La4Cu2O (space group I4/mmm) / MACE-MPA-0 (machine-learned potential) / lowest zone-center optical phonon frequency (negative if imaginary): 42.79 1/cm
Pt₆SiGe₃ (space group C2/m), +1.6% uniaxial strain along [100] / PET-OMAD-S (machine-learned potential) / lowest zone-center optical phonon frequency (negative if imaginary): 53.98 1/cm
Sn₂HfSiO₆ (space group R3), -3% biaxial strain in the (0001) plane / r²SCAN+rVV10 / lowest zone-center optical phonon frequency (negative if imaginary): 119.2 1/cm
germanium diselenide (space group Pa3̄) / HSE / lowest zone-center optical phonon frequency (negative if imaginary): -78.39 1/cm
NaPN₂ (space group I4̄2d), on the lattice of CuPN2 / GGA-PBEsol / lowest zone-center optical phonon frequency (negative if imaginary): 166.4 1/cm / average high-frequency dielectric constant: 3.990 / polarization-averaged long-wavelength refractive index: 1.998 / double refraction (ne − no): 0.110
TiZn₂Ga (space group P4/mmm), on the lattice of VZn2Ga / PET-OMat-S (machine-learned potential) / lowest zone-center optical phonon frequency (negative if imaginary): 155.2 1/cm
ThOHF (space group R-3m) / SevenNet-0+D3(BJ) (machine-learned potential) / lowest zone-center optical phonon frequency (negative if imaginary): 63.97 1/cm
Hg4CdS5 (space group I-4m2) / PET-OMAD-S (machine-learned potential) / lowest zone-center optical phonon frequency (negative if imaginary): 19.30 1/cm
CaScCu₂Al₂ (space group P3̄m1) / HSE / lowest zone-center optical phonon frequency (negative if imaginary): 102.4 1/cm
Zn₂GaNO₂ (space group Cmc2₁) / r²SCAN / lowest zone-center optical phonon frequency (negative if imaginary): 106.4 1/cm
TiSHI (space group R3m) / LDA / lowest zone-center optical phonon frequency (negative if imaginary): 139.2 1/cm
Cs₂ZnI₃Cl (space group Immm) / r²SCAN+D4 / lowest zone-center optical phonon frequency (negative if imaginary): -110.6 1/cm / average high-frequency dielectric constant: 3.566 / polarization-averaged long-wavelength refractive index: 1.888
KCd2InSe4 (space group I-42m), +2% biaxial strain in the (001) plane / GGA-PBEsol (remark: doubtful: it relaxed to a cell whose proportions differ from the given one's by over 8%) / lowest zone-center optical phonon frequency (negative if imaginary): 34.01 1/cm
Sn2V2CGe3 (space group Pmm2), on the lattice of Sn2Si2CGe3 / PET-OMat-S (machine-learned potential) / lowest zone-center optical phonon frequency (negative if imaginary): -27.40 1/cm
In₂GaAl₂N₅ (space group I4̄m2) / PET-MAD-S 1.6 (machine-learned potential) / lowest zone-center optical phonon frequency (negative if imaginary): 92.84 1/cm / directionally averaged lattice thermal conductivity κL at room temperature: 76.05 W m⁻¹ K⁻¹ / basal-plane (⊥ c) lattice thermal conductivity at room temperature: 95.23 W m⁻¹ K⁻¹ / Tr(κL)/3 at room temperature with zero isotopic mass variance: 78.50 W m⁻¹ K⁻¹
half-Heusler TiPtGe (space group F-43m), +2% uniaxial strain along [001], other dimensions held / HSE / lowest zone-center optical phonon frequency (negative if imaginary): 194.2 1/cm
SrLaAuS3 (space group Cmcm) / HSE / lowest zone-center optical phonon frequency (negative if imaginary): 24.55 1/cm
CdSn₃TeSSe₂ (space group Amm2) / GGA-PBEsol / lowest zone-center optical phonon frequency (negative if imaginary): 21.49 1/cm
P2Se (space group P21/m), +1.5% biaxial strain in the (001) plane, other dimensions held / rVV10 / lowest zone-center optical phonon frequency (negative if imaginary): 57.99 1/cm
Rb₄SeTe (space group R3̄m), -1.2% biaxial strain in the (11-20) plane / r²SCAN / lowest zone-center optical phonon frequency (negative if imaginary): 33.82 1/cm / average high-frequency dielectric constant: 3.170 / polarization-averaged long-wavelength refractive index: 1.780
Hg₅ZnSe₂Te₄ (space group P3m1), on the lattice of Cd5ZnSe2Te4 / PET-OMAD-S (machine-learned potential) / lowest zone-center optical phonon frequency (negative if imaginary): 11.45 1/cm
LaPtSn (space group P-6m2), -1.2% biaxial strain in the (11-20) plane / HSEsol / lowest zone-center optical phonon frequency (negative if imaginary): 86.22 1/cm
delafossite PtCoO₂, +2.4% biaxial strain in the (0001) plane / HSE / lowest zone-center optical phonon frequency (negative if imaginary): 167.9 1/cm
PtZn₂In (space group I4̄m2) / GGA-PBEsol / lowest zone-center optical phonon frequency (negative if imaginary): 98.20 1/cm / phonon-induced electrical resistivity parallel to the basal plane at room temperature: 7.674 μΩ·cm / e-ph resistivity at room temperature (I ∥ c): 15.28 μΩ·cm / electron-phonon interaction constant lambda: 0.271 / average distance an electron travels between collisions at room temperature: 17.31 nm